Computed values

r²SCAN gives P in an interstitial position (P_i) in NbAl3 [I4/mmm, #139] (under 1 bar each of PH3 and H2, if no compound forms) (remark: not checked against measurements) a log₁₀ ceq (dissolved P atoms per host atom, T = 100 °C) of -54.4, a log₁₀ ceq (dissolved P atoms per host atom, T = 400 °C) of -29.8 and a log₁₀ ceq (dissolved P atoms per host atom, T = 800 °C) of -18.2. PBEsol on rescaled r2SCAN geometries gives the P–vacancy complex in W [Pm-3n, #223] (the lowest of the inequivalent W sites, vacancies in equilibrium, under 1 bar of P2, if no compound forms) (remark: not checked against measurements; beyond the dilute limit, so only a formal value) a log₁₀ ceq (dissolved P atoms per host atom, T = 100 °C) of 1.9, a log₁₀ ceq (dissolved P atoms per host atom, T = 400 °C) of -0.6 and a log₁₀ ceq (dissolved P atoms per host atom, T = 800 °C) of -1.7. PBEsol on rescaled r2SCAN geometries gives P in an interstitial position (P_i) in TiAlN2 [I41/amd, #141] (P takes a site of N and pushes that atom out, under 1 bar of P2, if no compound forms) (remark: not checked against measurements; the small cell strains the interstitial, raising its energy) a log₁₀ ceq (dissolved P atoms per host atom, T = 100 °C) of -90.6, a log₁₀ ceq (dissolved P atoms per host atom, T = 400 °C) of -52.4 and a log₁₀ ceq (dissolved P atoms per host atom, T = 800 °C) of -34.7. r²SCAN predicts that interstitial P in TiAl3 [I4/mmm] (under 1 bar each of PH3 and H2, if no compound forms) (remark: not checked against measurements) has a log₁₀ ceq (dissolved P atoms per host atom, T = 100 °C) of -18.0, a log₁₀ ceq (dissolved P atoms per host atom, T = 400 °C) of -9.8 and a log₁₀ ceq (dissolved P atoms per host atom, T = 800 °C) of -5.8. RPBE on rescaled r2SCAN geometries predicts that P in an interstitial position (P_i) in CoSi [P213, #198] (P takes a site of Si and pushes that atom out, under 1 bar of P2, if no compound forms) (remark: not checked against measurements) has a log₁₀ ceq (dissolved P atoms per host atom, T = 100 °C) of -67.6, a log₁₀ ceq (dissolved P atoms per host atom, T = 400 °C) of -39.5 and a log₁₀ ceq (dissolved P atoms per host atom, T = 800 °C) of -26.5. PBEsol on rescaled r2SCAN geometries predicts that P in an interstitial position (P_i) in MoSi2 [I4/mmm, #139] (under 1 bar each of PH3 and H2, if no compound forms) (remark: not checked against measurements) has a log₁₀ ceq (dissolved P atoms per host atom, T = 100 °C) of -70.6, a log₁₀ ceq (dissolved P atoms per host atom, T = 400 °C) of -38.8 and a log₁₀ ceq (dissolved P atoms per host atom, T = 800 °C) of -23.9.